According to RPBE//rev-vdW-DF2, adsorbed SiH$_3$CH$_3$ on tetragonal MoSi$_2$(112) (Si termination, 16.9 F/nm² preadsorbed) (supercell area of 1.24 nm²) (remark: the same calculation in rev-vdW-DF2 missed its lab check on clean surfaces; the surface itself rearranges; the layer has a lower arrangement that the search missed; may include a further rebuilding of the surface) has a ΔE$_{ads}$ (negative for stable adsorption) of 0.10 eV and a change in adsorption energy relative to the clean surface (positive = weaker binding) of -0.04 eV.
At the RPBE//rev-vdW-DF2 level, Ru(acac)2(CO)2 adsorbed on Al-terminated RuAl(100) precovered with 22.3 Ru per nm² (1.61 nm² cell, acac: acetylacetonate) (remark: the same calculation in rev-vdW-DF2 missed its lab check on clean surfaces; the program warned about an electronic state; the search may have missed a lower arrangement of the layer) shows a ΔE$_{ads}$ (negative for stable adsorption) of -1.71 eV.
According to optB88-vdW//rev-vdW-DF2, MoO$_2$I$_2$ on Al-precovered Mo(110) (14.3 Al/nm²) (supercell area of 1.12 nm²) (remark: the same calculation in rev-vdW-DF2 missed its lab check on clean surfaces; it may split as it lands) has a ΔE$_{ads}$ (negative for stable adsorption) of -4.33 eV and a change in adsorption energy relative to the clean surface (positive = weaker binding) of 1.81 eV.
At the r2SCAN+rVV10//rev-vdW-DF2 level, W(CH$_3$)$_6$ adsorbate on tetragonal WSi$_2$(112) (Si termination) precovered with CH$_3$ at 4.8 nm⁻² (supercell area of 1.24 nm²) (remark: the same calculation in rev-vdW-DF2 missed its lab check on clean surfaces) shows a ΔE$_{ads}$ (negative for stable adsorption) of -0.39 eV and a change in adsorption energy relative to the clean surface (positive = weaker binding) of 0.22 eV.
According to r2SCAN+rVV10//rev-vdW-DF2, AlI$_3$ adsorbed on the Br-precovered (7.7 nm⁻²), Al/Sc-terminated Al$_3$Sc(111) surface (supercell area of 1.16 nm²) (remark: the same calculation in rev-vdW-DF2 missed its lab check on clean surfaces) has a ΔE$_{ads}$ (negative for stable adsorption) of -0.75 eV.
At the rev-vdW-DF2 level, the N$_2$H$_4$ adsorbate on Ir(111) precovered with ethylcyclopentadienyl at an areal density of 1.9 nm⁻² (supercell area of 1.61 nm²) (remark: this method missed its lab check on clean surfaces) shows a ΔE$_{ads}$ (negative for stable adsorption) of -1.31 eV.
At the RPBE//rev-vdW-DF2 level, SiH$_4$ adsorbed on Si-terminated CoSi$_2$(111) precovered with 1.3 iPr-amd per nm² (1.49 nm² cell, iPr-amd: N,N'-diisopropylacetamidinate) (remark: the same calculation in rev-vdW-DF2 missed its lab check on clean surfaces) shows a ΔE$_{ads}$ (negative for stable adsorption) of 0.18 eV.
At the r2SCAN+rVV10//rev-vdW-DF2 level, H$_2$/I-covered γ-TiAl(110) (Al-terminated, 7.3 I/nm²) (supercell area of 1.37 nm²) (remark: the same calculation in rev-vdW-DF2 missed its lab check on clean surfaces; the surface itself rearranges; the layer rearranges into a lower form than its reference; an adsorbed state may be short-lived; the search may have missed a lower arrangement of the layer; may include a further rebuilding of the surface; the slab's lower magnetic state isn't used) shows a ΔE$_{ads}$ (negative for stable adsorption) of -0.04 eV and a change in adsorption energy relative to the clean surface (positive = weaker binding) of 0.00 eV.
At the optB88-vdW//rev-vdW-DF2 level, NiCl$_2$ on Al-terminated Ni$_2$Al$_3$(10$\bar{1}$1) (remark: the same calculation in rev-vdW-DF2 missed its lab check) shows a ΔE$_{ads}$ (negative for stable adsorption) of -5.55 eV and a formation energy (reference species: Ni(s), HCl(g), H$_2$(g)) of -4.28 eV.
According to r2SCAN+rVV10, InMe3 adsorbed on InP(100)-(2×2), ending in P dimers with one H each (undissociated, 0.72 molecules/nm²) (remark: not checked against measurements; at best metastable, as a reacted form is lower in r2SCAN+rVV10) has a binding energy to the surface (negative if bound) of -1.01 eV.
At the rev-vdW-DF2 level, 1,3-cyclohexadiene adsorbed on Ru(0001) precovered with 5.9 CH$_3$ per nm² (1.02 nm² cell, chd: 1,3-cyclohexadiene) (remark: this method missed its lab check on clean surfaces) shows a ΔE$_{ads}$ (negative for stable adsorption) of -1.27 eV and a change in adsorption energy relative to the clean surface (positive = weaker binding) of 1.21 eV.
According to optB88-vdW//rev-vdW-DF2, an Al(C$_2$H$_5$)$_3$ adsorbate on Al-terminated Al$_3$Ta(110) bearing 7.2 Cl atoms nm⁻² (supercell area of 1.4 nm²) (remark: the same calculation in rev-vdW-DF2 missed its lab check on clean surfaces; the surface itself rearranges; the layer rearranges into a lower form than its reference; may include a further rebuilding of the surface) has a ΔE$_{ads}$ (negative for stable adsorption) of -1.00 eV.
At the HSE06-D3//r2SCAN+rVV10 level, Si$_2$Cl$_6$ adsorbed at aminated monoclinic HfO$_2$(001) (bridging NH$_2$: 3.8 nm⁻², bridging OH: 3.8 nm⁻²) (undissociated, 0.95 molecules/nm²) (remark: not checked against measurements; the surface is metastable, as it has a lower form) shows a binding energy to the surface (negative if bound) of -1.99 eV.
At the r2SCAN+rVV10 level, MoCl5 adsorbed on hydroxylated bixbyite Y2O3(111), with 3.1 bridging OH per nm² (coverage 0.52 per nm², intact) (remark: not checked against measurements; at best metastable, as a reacted form is lower in r2SCAN+rVV10; a bond of the surface opens) shows a binding energy to the surface (negative if bound) of -3.99 eV.
At the RPBE-D3//r2SCAN+rVV10 level, InMe3 adsorbed on AlN(0001), with three F for every four top Al atoms (undissociated, 1.00 molecules/nm²) (remark: not checked against measurements; partly dissociated, with a bond stretched by over 18%; the slab has an unscreened polarization field; at best metastable, as a reacted form is lower in r2SCAN+rVV10; a bond of the surface opens) shows a binding energy to the surface (negative if bound) of -2.15 eV.
At the ωB97M-V//r2SCAN+rVV10 level, WF$_6$ on α-SiO$_2$(0001) (quartz) with 9.7 F/nm² (undissociated, 0.70 molecules/nm²) (remark: not checked against measurements) shows a binding energy to the surface (negative if bound) of -0.28 eV.
According to r2SCAN+rVV10, Sn(NMe2)4 adsorbed on bare Cu2O(111) (undissociated, 0.81 molecules/nm²) (remark: not checked against measurements) has a binding energy to the surface (negative if bound) of -3.68 eV.
At the RPBE-D3//r2SCAN+rVV10 level, ZrCl$_4$ adsorbed on the clean NiO(100) surface (undissociated, 0.73 molecules/nm²) (remark: not checked against measurements; no Hubbard U) shows a binding energy to the surface (negative if bound) of -2.34 eV.
According to r2SCAN+rVV10, NO on θ-TaN(0001), clean Ta-terminated slab (undissociated, 1.12 molecules/nm²) (remark: this method missed its lab check; the surface is metastable, as it has a lower form; at best metastable, as a reacted form is lower in r2SCAN+rVV10) has a binding energy to the surface (negative if bound) of -4.97 eV.
According to RPBE//rev-vdW-DF2, SiHI3 adsorbed on Ni-terminated δ-Ni2Si(100) (axes b < a < c) precovered with 2.9 PF3 per nm² (1.05 nm² cell) (remark: the same calculation in rev-vdW-DF2 missed its lab check on clean surfaces; the layer rearranges into a higher form than its reference, and a lower one may exist; an adsorbate has partly split; an adsorbed state may be short-lived) has a ΔE$_{ads}$ (negative for stable adsorption) of -0.23 eV.
At the r2SCAN+rVV10//rev-vdW-DF2 level, Cl* on Co/Si-terminated CoSi(100) with 3.4 CO* per nm² (supercell area of 1.17 nm²) (remark: the same calculation in rev-vdW-DF2 missed its lab check on clean surfaces; the slab's lower magnetic state isn't used) shows a ΔE$_{ads}$ (negative for stable adsorption) of -3.62 eV and a change in adsorption energy relative to the clean surface (positive = weaker binding) of -0.08 eV.
At the optB88-vdW//rev-vdW-DF2 level, Al(C$_2$H$_5$)$_3$/NiAl(110) (Al/Ni termination, acac precoverage 1.2 × 10¹⁴ cm⁻²) (1.64 nm² cell, acac: acetylacetonate) (remark: the same calculation in rev-vdW-DF2 missed its lab check on clean surfaces) shows a ΔE$_{ads}$ (negative for stable adsorption) of -1.41 eV.
According to rev-vdW-DF2, adsorbed CO on the Si-terminated (111) surface of NiSi$_2$ at a preadsorbed Si coverage of 10.4 atoms nm⁻² (supercell area of 1.15 nm²) (remark: this method missed its lab check on clean surfaces) has a ΔE$_{ads}$ (negative for stable adsorption) of -0.21 eV.
At the optB88-vdW//rev-vdW-DF2 level, SiCl4 adsorbed on Ni/Si-terminated NiSi(111) precovered with 1.9 (EtCp) per nm² (1.54 nm² cell) (remark: the same calculation in rev-vdW-DF2 missed its lab check on clean surfaces) shows a ΔE$_{ads}$ (negative for stable adsorption) of -0.62 eV.
According to RPBE//rev-vdW-DF2, SiH$_4$ adsorbate on RuSi(110) in the CsCl structure, terminated by both Ru and Si, carrying 13.4 preadsorbed O per nm² (supercell area of 0.97 nm²) (remark: the same calculation in rev-vdW-DF2 missed its lab check on clean surfaces; the surface itself rearranges; the layer rearranges into a lower form than its reference; it may split as it lands; may include a further rebuilding of the surface) has a ΔE$_{ads}$ (negative for stable adsorption) of 0.15 eV.
At the rev-vdW-DF2 level, adsorbed SiH$_3$N(CH$_3$)$_2$ on the silicon-terminated (111) surface of C54-phase TiSi$_2$ already bearing 17.6 titanium adatoms per square nanometer (supercell area of 1.36 nm²) (remark: this method missed its lab check on clean surfaces; the program warned about an electronic state; an adsorbed state may be short-lived; it may split as it lands) shows a ΔE$_{ads}$ (negative for stable adsorption) of -2.70 eV.
According to ωB97M-V//r2SCAN+rVV10, SiH3(NMe2) adsorbed on bare β-Si3N4(10-10) (undissociated, 0.76 molecules/nm²) (remark: not checked against measurements; at best metastable, as a reacted form is lower in r2SCAN+rVV10) has a binding energy to the surface (negative if bound) of -2.85 eV.
According to RPBE//rev-vdW-DF2, Al(N(CH3)2)3 adsorbed on Al-terminated θ-CuAl2(001) precovered with 3.8 N(CH3)2 per nm² (supercell area of 1.83 nm²) (remark: the same calculation in rev-vdW-DF2 missed its lab check on clean surfaces; the surface itself rearranges; the layer rearranges into a higher form than its reference, and a lower one may exist) has a ΔE$_{ads}$ (negative for stable adsorption) of 2.34 eV and a change in adsorption energy relative to the clean surface (positive = weaker binding) of 3.41 eV.
According to ωB97M-V//r2SCAN+rVV10, MeOH adsorbed on GaN(10-10), with one NH2 on each top Ga and one H on each top N (undissociated, 1.01 molecules/nm²) (remark: not checked against measurements) has a binding energy to the surface (negative if bound) of -0.59 eV.
At the RPBE//rev-vdW-DF2 level, Pt(111) with adsorbed Pt(CH$_2$CHCH$_2$)$_2$ (remark: the same calculation in rev-vdW-DF2 missed its lab check) shows a ΔE$_{ads}$ (negative for stable adsorption) of -1.20 eV and a formation energy (reference species: Pt(s), CH$_4$(g), H$_2$(g)) of 6.58 eV.
According to HSE06-D3//r2SCAN+rVV10, GaMe3 adsorbed on chlorinated α-Al2O3(0001), with 5.1 terminal Cl and 5.1 bridging OH per nm² (undissociated, 0.73 molecules/nm²) (remark: not checked against measurements) has a binding energy to the surface (negative if bound) of -0.50 eV.
At the rev-vdW-DF2 level, ScCl$_3$ on a ScSi(010) surface terminated by both Sc and Si atoms (indexed with c < a < b) (remark: this method missed its lab check) shows a ΔE$_{ads}$ (negative for stable adsorption) of -3.99 eV and a formation energy (reference species: Sc(s), HCl(g), H$_2$(g)) of -8.31 eV.